| Compound | Symmetry | Functional | Remark | Result |
|---|---|---|---|---|
| Zr3WSSe7 | Pm, monoclinic | r²SCAN+rVV10 | - | average volume per atom 23.9 Å3/atom |
| SrCuSeF | P4/nmm, tetragonal | HISS | - | minimum optical phonon frequency ω_min at the Γ point (imaginary modes negative) 67.23 cm⁻¹ |
| BaCa | Fd-3m, cubic | HISS+SOC | doubtful | electronic density of states near the Fermi level (within about 0.2 eV) 1.064 states/eV per atom; Fermi velocity averaged over the Fermi surface 2.458 10⁵ m/s |
| Ir2CuTa | Fm-3m | PBEsol | - | E_f -0.37 eV per atom |